compound & case & functional & remark & result \\
\hline
Mo(110)-(2×1) with 0.5 ML of O in threefold hollow sites & C atom (bonded to 3 H and C) of intact adsorbed BuOH, coverage 0.89 per nm² & RPBE ΔSCF on r2SCAN+rVV10 geometries & its lab check passed, but had no case like this; the hole is probably overscreened in this small cell & core-level C 1s binding energy (from the Fermi level, calibrated to one measured line) 285.22 eV \\
dried a-SiO$_2$ with strained, exposed Si atoms and 1.4 free OH groups per nm² & C atom (bonded to 2 H, O and C) of intact adsorbed BuOH, coverage 0.69 per nm² & PBEsol ΔSCF on r2SCAN+rVV10 geometries & its lab check passed, but had no case like this; one small patch, and a learned potential made the glass; the surface is metastable, as it has a lower form & core-level C 1s binding energy (from the vacuum level of the adsorbate-free surface, calibrated to one measured line) 293.13 eV \\
clean RuAl(110) slab & C atom (bonded to 3 H and N; one of 6 alike) of intact adsorbed Sn(NMe2)4, coverage 1.00 per nm² & RPBE ΔSCF on r2SCAN+rVV10 geometries & its lab check passed, but had no case like this; partly dissociated, with a bond stretched by over 18%; at best metastable, as a reacted form is lower & core-level C 1s binding energy (from the Fermi level, calibrated to one measured line) 285.07 eV \\
bare Si(100) slab with p(2×2) dimer buckling & C atom (in C2H6N; bonded to 3 H and N; 1.7 Å above the adsorbate-free surface's top heavy atom) of reacted Sn(NMe2)4 (split into C6H18N3Sn (on Si) and C2H6N (on Si)), coverage 0.85 per nm² & PBEsol ΔSCF on r2SCAN+rVV10 geometries & its lab check passed, but had no case like this; other products may be lower & core-level C 1s binding energy (from the vacuum level of the adsorbate-free surface, calibrated to one measured line) 290.46 eV \\
fluorinated monoclinic HfO$_2$(-111) surface (18.3 F/nm²) & C atom (bonded to 3 H and N; one of 2 alike) of intact adsorbed SiMe3(NMe2), coverage 0.76 per nm² & HSE06 ΔSCF on r2SCAN+rVV10 geometries & its lab check passed, but had no case like this; the surface is metastable, as it has a lower form; a bond of the surface opens & core-level C 1s binding energy (from the vacuum level of the adsorbate-free surface, calibrated to one measured line) 292.79 eV \\
(2×2)-O_fcc/Ir(111) at θ_O = 0.25 & C atom (in C6H5CoO; bonded to O and Co, and to 3 Ir of the surface) of reacted CoCp(CO)2 (split into C6H5CoO (on Ir) and CO (on Ir)), coverage 0.98 per nm² & r2SCAN ΔSCF on r2SCAN+rVV10 geometries & its lab check passed, but had no case like this; other products may be lower & core-level C 1s binding energy (from the Fermi level, calibrated to one measured line) 285.60 eV \\
bare Cu(111) & C atom (in C6H15InN; bonded to 3 H and In) of reacted (3-dimethylaminopropyl)dimethylindium (split into C6H15InN (on Cu) and CH3 (on Cu)), coverage 1.14 per nm² & RPBE ΔSCF on r2SCAN+rVV10 geometries & its lab check passed, but had no case like this; other products may be lower & core-level C 1s binding energy (from the Fermi level, calibrated to one measured line) 283.44 eV \\
(0001) face of ruthenium with 25% of its hcp hollows filled by oxygen in a 2×2 superstructure & C atom (bonded to 3 H and N; one of 8 alike) of intact adsorbed Ti(NMe2)4, coverage 0.99 per nm² & PBEsol ΔSCF on r2SCAN+rVV10 geometries & its lab check passed, but had no case like this & core-level C 1s binding energy (from the Fermi level, calibrated to one measured line) 285.13 eV \\
bare Rh(111) slab & C atom (bonded to 3 H and N; one of 6 alike) of intact adsorbed SiH(NMe2)3, coverage 1.01 per nm² & r2SCAN ΔSCF on r2SCAN+rVV10 geometries & its lab check passed, but had no case like this; partly dissociated, with a bond stretched by over 18%; at best metastable, as a reacted form is lower & core-level C 1s binding energy (from the Fermi level, calibrated to one measured line) 284.92 eV \\
bare β-Si3N4(0001) & C atom (bonded to 3 H, and to Si of the surface) of intact adsorbed InMe3, coverage 0.67 per nm² & r2SCAN ΔSCF on r2SCAN+rVV10 geometries & its lab check passed, but had no case like this; the surface is metastable, as it has a lower form; partly dissociated, with a bond stretched by over 18%; at best metastable, as a reacted form is lower & core-level C 1s binding energy (from the vacuum level of the adsorbate-free surface, calibrated to one measured line) 289.71 eV \\
pristine C54 TiSi$_2$(001) & C atom (in C6H7; bonded to H and 2 C, and to Ti of the surface; one of 4 alike) of reacted Pt(MeCp)Me3 (split into C3H9Pt (on Si and Ti) and C6H7 (on Ti)), coverage 0.64 per nm² & RPBE ΔSCF on r2SCAN+rVV10 geometries & its lab check passed, but had no case like this; the thin slab distorts; the surface is metastable, as it has a lower form; other products may be lower & core-level C 1s binding energy (from the Fermi level, calibrated to one measured line) 284.39 eV \\
amorphous Al2O3 with 7.2 OH per nm² & C atom (bonded to 2 H and 2 C) of intact adsorbed Si(nPr)Cl3, coverage 0.90 per nm² & PBEsol ΔSCF on r2SCAN+rVV10 geometries & its lab check passed, but had no case like this; one small patch, and a learned potential made the glass; the surface is metastable, as it has a lower form; at best metastable, as a reacted form is lower; a bond of the surface opens & core-level C 1s binding energy (from the vacuum level of the adsorbate-free surface, calibrated to one measured line) 290.01 eV \\
clean AlN(10-10) slab & C atom (in C2H6N; bonded to 3 H and N; one of 2 alike) of reacted SiMe2(NMe2)2 (split into C4H12NSi (on Al and N) and C2H6N (on Al)), coverage 1.08 per nm² & r2SCAN ΔSCF on r2SCAN+rVV10 geometries & its lab check passed, but had no case like this; other products may be lower & core-level C 1s binding energy (from the vacuum level of the adsorbate-free surface, calibrated to one measured line) 290.17 eV \\